DFT results

At the r2SCAN+rVV10 shifted to the HSE06 gap level, As1 Ba1 Cs1 Se4 in P2₁/m, no. 11 shows a refractive index at long wavelengths of 2.29, an electronic permittivity of 5.23, a refractive index at 589 nm of 2.53, a birefringence at long wavelengths of 0.148, a birefringence at 589 nm of 0.382 and an onset of direct absorption at 1 per μm of 1.98 eV.
At the r2SCAN+rVV10 level, Cs2 P3 in Fmmm, no. 69 shows a distance to the next valence band of 0.55 eV.
According to r2SCAN, Ag2 Bi1 Zn1 in P4/mmm, no. 123 has a nearest neighbours (Ag–Zn) of 2.73 Å and a nearest neighbours (Ag–Bi) of 3.26 Å.
According to r2SCAN, Ba1 Mg1 O6 Sr1 Ta1 in F4̄3m, no. 216 has a states at the Fermi level of 0.41 per eV per atom.
According to r2SCAN, Y12Ni5Al in Immm has a states at the Fermi level per eV per atom of its element (Y 4d) of 0.93, a states at the Fermi level per eV per atom of its element (Ni 3d) of 0.36 and a states at the Fermi level per eV per atom of its element (Al 3p) of 0.55.
At the r2SCAN+rVV10 shifted to the HSE06 gap level, PaSeBr2 in P21/m shows a refractive index at 589 nm (at 37° from a) of 2.02, a refractive index at 589 nm (along b) of 2.18 and a refractive index at 589 nm (at 38° from c) of 2.21.
According to r2SCAN+rVV10, Au3 Ba1 Sb1 in Cmcm, no. 63 has a mean Bader charge (Ba) of 1.39 e, a mean Bader charge (Au) of -0.50 e and a mean Bader charge (Sb) of 0.11 e.
According to r2SCAN, As2 Pd8 Si1 in C2/m, no. 12 has a states at the Fermi level per eV per atom of its element (Pd 4d) of 0.25, a states at the Fermi level per eV per atom of its element (Si 3p) of 0.33, a states at the Fermi level per eV per atom of its element (As 4s) of 0.064 and a states at the Fermi level per eV per atom of its element (As 4p) of 0.42.
At the r2SCAN level, O7 Se1 Te1 Zn2 in P2₁, no. 4 shows a hole density of states mass of 18 m_e, an effective density of valence states at 300 K of 1.9e+21 per cm³ and a distance to the next valence band of 0.00 eV.
At the r2SCAN level, Ge1 Nb3 S6 in P6₃/mcm, no. 193 shows a plasma frequency of 2.31 eV, a rms Fermi velocity of 3.75 ×10⁵ m/s, a resistivity times mean free path of 35.2 ×10⁻¹⁶ Ω m², a lowest plasma frequency of 0.63 eV, a highest plasma frequency of 2.80 eV and a resistivity times mean free path along best axis of 24.1 ×10⁻¹⁶ Ω m².
According to r2SCAN+rVV10, Cs2Ac2HfS6 in C2/m has an electrons per atom (filled shells, Cs 5p) of 6.0, a band centre from the valence band top (filled shells, Cs 5p) of -7.65 eV, an electrons per atom (filled shells, Ac 6d) of 1.7, an electrons per atom (filled shells, Ac 5f) of 0.5, a band centre from the valence band top (filled shells, Ac 5f) of -2.28 eV and an electrons per atom (filled shells, Hf 5d) of 2.5.
At the r2SCAN level, Y2Pt6Sn in C2/m shows a field gradient Vzz (Y) of 3.82 ×10²¹ V/m², a field gradient's asymmetry (Y) of 0.01, a field gradient Vzz (Sn) of -15.3 ×10²¹ V/m² and a field gradient's asymmetry (Sn) of 0.11.
According to HSE06, Ba3FeIr2O9 in P63/mmc has a calculated band gap of 0.00 eV.
According to r2SCAN+rVV10 shifted to the HSE06 gap, Tl2CdSiSe4 in I-42m has a refractive index at 589 nm (across c) of 3.35 and a refractive index at 589 nm (along c) of 3.28.
According to r2SCAN, Pd4 Sb4 Ti1 Zr2 in I4̄2m, no. 121 has a field gradient Vzz (Zr) of -1.45 ×10²¹ V/m², a field gradient's asymmetry (Zr) of 0.00, a quadrupole coupling size (Zr) of 6.15 MHz, a highest NQR line (Zr) of 1.85 MHz, a field gradient Vzz (Ti) of -0.65 ×10²¹ V/m² and a field gradient's asymmetry (Ti) of 0.00.
According to r2SCAN, La3Pt4Ge2 in C2/m has an electrons per atom (filled shells, Ge 4s) of 1.4, a band centre from the Fermi level (filled shells, Ge 4s) of -8.89 eV, an electrons per atom (filled shells, Ge 4p) of 2.9 and a band centre from the Fermi level (filled shells, Ge 4p) of -2.90 eV.